First-principles data

At the binary-encounter-Bethe (BEB) theory on Hartree-Fock orbitals with an ωB97M-V threshold level, gaseous Hf(MeCp)2 (name: bis(methylcyclopentadienyl)hafnium) (remark: not checked against measurements; Hartree-Fock's electronic state may differ from DFT's; a ground state's spin is unsure) shows a peak total electron-impact ionisation cross-section of 32.6 Å² and an incident electron energy at maximum ionization cross section of 69 eV.
According to binary-encounter-Bethe (BEB) theory on Hartree-Fock orbitals with an ωB97M-V threshold, gaseous CH3CHFCH3 (name: 2-fluoropropane) (remark: its ionization threshold is unsure) has a peak total electron-impact ionisation cross-section of 8.51 Å².
At the binary-encounter-Bethe (BEB) theory on Hartree-Fock orbitals with an ωB97M-V threshold level, gaseous Rh(CO)3 (name: tricarbonylrhodium) (remark: not checked against measurements; Hartree-Fock's electronic state may differ from DFT's) shows a peak total electron-impact ionisation cross-section of 12.8 Å² and an incident electron energy at maximum ionization cross section of 92 eV.
At the binary-encounter-Bethe (BEB) theory on Hartree-Fock orbitals with an ωB97M-V threshold level, gaseous MoCpF (name: (cyclopentadienyl)fluoromolybdenum) (remark: not checked against measurements; Hartree-Fock's electronic state may differ from DFT's) shows a peak total electron-impact ionisation cross-section of 16.3 Å² and an incident electron energy at maximum ionization cross section of 78 eV.
According to binary-encounter-Bethe (BEB) theory on Hartree-Fock orbitals with an ωB97M-V threshold, gaseous AlO(OH) (name: hydroxooxoaluminium) (remark: not checked against measurements) has a peak total electron-impact ionisation cross-section of 6.43 Å² and an incident electron energy at maximum ionization cross section of 80 eV.
At the binary-encounter-Bethe (BEB) theory on Hartree-Fock orbitals with an ωB97M-V threshold level, gaseous HfCl(NMe2) (name: chloro(dimethylamido)hafnium) (remark: not checked against measurements; Hartree-Fock's electronic state may differ from DFT's; the spin-orbit correction may lower a closed shell slightly too much) shows a peak total electron-impact ionisation cross-section of 15.8 Å² and an incident electron energy at maximum ionization cross section of 68 eV.
According to binary-encounter-Bethe (BEB) theory on Hartree-Fock orbitals with an ωB97M-V threshold, gaseous GaMeCl (name: chloro(methyl)gallium) (remark: not checked against measurements) has a peak total electron-impact ionisation cross-section of 9.31 Å² and an incident electron energy at maximum ionization cross section of 70 eV.
At the binary-encounter-Bethe (BEB) theory on Hartree-Fock orbitals with an ωB97M-V threshold level, gaseous ZnMe(NCO) (name: (isocyanato)(methyl)zinc) (remark: not checked against measurements) shows a peak total electron-impact ionisation cross-section of 9.83 Å² and an incident electron energy at maximum ionization cross section of 88 eV.
At the binary-encounter-Bethe (BEB) theory on Hartree-Fock orbitals with an ωB97M-V threshold level, gaseous GaCl3(OH2) (name: aquatrichlorogallium) (remark: not checked against measurements) shows a peak total electron-impact ionisation cross-section of 13.7 Å² and an incident electron energy at maximum ionization cross section of 76 eV.
At the binary-encounter-Bethe (BEB) theory on Hartree-Fock orbitals with an ωB97M-V threshold level, gaseous HNC (name: hydrogen isocyanide) shows a peak total electron-impact ionisation cross-section of 3.64 Å².
According to binary-encounter-Bethe (BEB) theory on Hartree-Fock orbitals with an ωB97M-V threshold, gaseous TaCl5(NHMe2) (name: pentachloro(dimethylamine)tantalum) (remark: not checked against measurements; its ionization threshold is unsure; Hartree-Fock's electronic state may differ from DFT's) has a peak total electron-impact ionisation cross-section of 25.9 Å² and an incident electron energy at maximum ionization cross section of 74 eV.
According to binary-encounter-Bethe (BEB) theory on Hartree-Fock orbitals with an ωB97M-V threshold, gaseous SnBrI3 (name: bromotriiodotin) (remark: not checked against measurements) has a peak total electron-impact ionisation cross-section of 22.1 Å² and an incident electron energy at maximum ionization cross section of 56 eV.
According to binary-encounter-Bethe (BEB) theory on Hartree-Fock orbitals with an ωB97M-V threshold, gaseous BCl2(OSiMe3) (name: dichloro(trimethylsiloxy)borane) (remark: not checked against measurements) has a peak total electron-impact ionisation cross-section of 20.1 Å² and an incident electron energy at maximum ionization cross section of 75 eV.
According to binary-encounter-Bethe (BEB) theory on Hartree-Fock orbitals with an ωB97M-V threshold, gaseous ReO(OH) (name: hydroxooxorhenium) (remark: not checked against measurements; Hartree-Fock's electronic state may differ from DFT's) has a peak total electron-impact ionisation cross-section of 7.95 Å² and an incident electron energy at maximum ionization cross section of 84 eV.
At the binary-encounter-Bethe (BEB) theory on Hartree-Fock orbitals with an ωB97M-V threshold level, gaseous MoCp2Cl (name: chlorobis(cyclopentadienyl)molybdenum) (remark: not checked against measurements; its ionization threshold is unsure; Hartree-Fock's electronic state may differ from DFT's) shows a peak total electron-impact ionisation cross-section of 29.8 Å² and an incident electron energy at maximum ionization cross section of 72 eV.
According to binary-encounter-Bethe (BEB) theory on Hartree-Fock orbitals with an ωB97M-V threshold, gaseous Bi(OH) (name: hydroxobismuth) (remark: not checked against measurements) has a peak total electron-impact ionisation cross-section of 6.61 Å² and an incident electron energy at maximum ionization cross section of 61 eV.
According to binary-encounter-Bethe (BEB) theory on Hartree-Fock orbitals with an ωB97M-V threshold, gaseous AsHF (name: fluorohydridoarsenic) (remark: not checked against measurements) has a peak total electron-impact ionisation cross-section of 4.83 Å² and an incident electron energy at maximum ionization cross section of 76 eV.
According to binary-encounter-Bethe (BEB) theory on Hartree-Fock orbitals with an ωB97M-V threshold, gaseous SnMe3(NEt2) (name: (diethylamido)trimethyltin) (remark: not checked against measurements) has a peak total electron-impact ionisation cross-section of 25.8 Å² and an incident electron energy at maximum ionization cross section of 72 eV.
According to binary-encounter-Bethe (BEB) theory on Hartree-Fock orbitals with an ωB97M-V threshold, gaseous LuI (name: lutetium monoiodide) (remark: not checked against measurements; Hartree-Fock's electronic state may differ from DFT's) has a peak total electron-impact ionisation cross-section of 10.7 Å² and an incident electron energy at maximum ionization cross section of 51 eV.
According to binary-encounter-Bethe (BEB) theory on Hartree-Fock orbitals with an ωB97M-V threshold, gaseous ZnCl(iPr-amd) (name: chloro(N,N'-diisopropylacetamidinato)zinc) (remark: not checked against measurements) has a peak total electron-impact ionisation cross-section of 29.0 Å² and an incident electron energy at maximum ionization cross section of 78 eV.
At the binary-encounter-Bethe (BEB) theory on Hartree-Fock orbitals with an ωB97M-V threshold level, gaseous GeCl(OMe) (name: chloro(methoxo)germanium) (remark: not checked against measurements) shows a peak total electron-impact ionisation cross-section of 10.5 Å² and an incident electron energy at maximum ionization cross section of 73 eV.
According to binary-encounter-Bethe (BEB) theory on Hartree-Fock orbitals with an ωB97M-V threshold, gaseous ZnMe(vinyl) (name: methyl(vinyl)zinc) (remark: not checked against measurements) has a peak total electron-impact ionisation cross-section of 10.7 Å² and an incident electron energy at maximum ionization cross section of 75 eV.
At the binary-encounter-Bethe (BEB) theory on Hartree-Fock orbitals with an ωB97M-V threshold level, gaseous AlClI (name: chloroiodoaluminium) (remark: not checked against measurements) shows a peak total electron-impact ionisation cross-section of 11.4 Å² and an incident electron energy at maximum ionization cross section of 56 eV.
According to binary-encounter-Bethe (BEB) theory on Hartree-Fock orbitals with an ωB97M-V threshold, gaseous LuH3 (name: lutetium trihydride) (remark: not checked against measurements; Hartree-Fock's electronic state may differ from DFT's) has a peak total electron-impact ionisation cross-section of 6.27 Å² and an incident electron energy at maximum ionization cross section of 62 eV.
At the binary-encounter-Bethe (BEB) theory on Hartree-Fock orbitals with an ωB97M-V threshold level, gaseous Ti(NHMe)4 (name: tetrakis(methylamido)titanium) (remark: not checked against measurements; Hartree-Fock's electronic state may differ from DFT's) shows a peak total electron-impact ionisation cross-section of 25.0 Å² and an incident electron energy at maximum ionization cross section of 76 eV.
According to binary-encounter-Bethe (BEB) theory on Hartree-Fock orbitals with an ωB97M-V threshold, gaseous Ni(CO)(CNMe) (name: carbonyl(methyl isocyanide)nickel) (remark: not checked against measurements; its ionization threshold is unsure; Hartree-Fock's electronic state may differ from DFT's) has a peak total electron-impact ionisation cross-section of 12.4 Å² and an incident electron energy at maximum ionization cross section of 97 eV.
According to binary-encounter-Bethe (BEB) theory on Hartree-Fock orbitals with an ωB97M-V threshold, gaseous SnH2Me2 (name: dihydridodimethyltin) (remark: not checked against measurements) has a peak total electron-impact ionisation cross-section of 10.7 Å² and an incident electron energy at maximum ionization cross section of 65 eV.
According to binary-encounter-Bethe (BEB) theory on Hartree-Fock orbitals with an ωB97M-V threshold, gaseous Zr(OMe)4(OH2) (name: aquatetramethoxozirconium) (remark: not checked against measurements; Hartree-Fock's electronic state may differ from DFT's) has a peak total electron-impact ionisation cross-section of 23.5 Å² and an incident electron energy at maximum ionization cross section of 86 eV.
At the binary-encounter-Bethe (BEB) theory on Hartree-Fock orbitals with an ωB97M-V threshold level, gaseous Al(tBu) (name: (tert-butyl)aluminium) (remark: not checked against measurements) shows a peak total electron-impact ionisation cross-section of 14.9 Å² and an incident electron energy at maximum ionization cross section of 64 eV.
According to binary-encounter-Bethe (BEB) theory on Hartree-Fock orbitals with an ωB97M-V threshold, gaseous Co(allyl) (name: (allyl)cobalt) (remark: not checked against measurements; its ionization threshold is unsure; Hartree-Fock's electronic state may differ from DFT's) has a peak total electron-impact ionisation cross-section of 11.3 Å² and an incident electron energy at maximum ionization cross section of 79 eV.
At the binary-encounter-Bethe (BEB) theory on Hartree-Fock orbitals with an ωB97M-V threshold level, gaseous Lu(OH)2 (name: dihydroxolutetium) (remark: not checked against measurements; Hartree-Fock's electronic state may differ from DFT's) shows a peak total electron-impact ionisation cross-section of 8.04 Å² and an incident electron energy at maximum ionization cross section of 84 eV.
At the binary-encounter-Bethe (BEB) theory on Hartree-Fock orbitals with an ωB97M-V threshold level, gaseous TaCl4(NSi2H6) (name: tetrachloro(disilylamido)tantalum) (remark: not checked against measurements; Hartree-Fock's electronic state may differ from DFT's) shows a peak total electron-impact ionisation cross-section of 24.9 Å² and an incident electron energy at maximum ionization cross section of 70 eV.